Task: estimate the transition-state theory on optB88-vdW//r2SCAN+rVV10 result for (cyclopentadienyl)indium adsorbed on amorphous SiO$_2$ with 4.1 OH per 100 Å² of surface (1.45 nm² supercell, gas pressure 10 Pa) (remark: not checked against measurements; one patch of a glass that a learned potential made; the reference surface relaxed to a lower form; the slab has a lower form).
Answer: log10 of the equilibrium site occupancy (fraction of sites) by the intact molecule at 250 °C, neglecting reactions -3.0